First-principles data

At the MACE-MPA-0 (machine-learned potential) level, tetragonal LiSr<sub>4</sub>Ta<sub>2</sub>NbO<sub>12</sub> (I4/mmm) (remark: doubtful: the cell and its end members may not have kept one structure) shows an energy of mixing from LiSr4Ta3O12 and LiSr4Nb3O12 in the Im-3m structure of -0.300 meV/atom.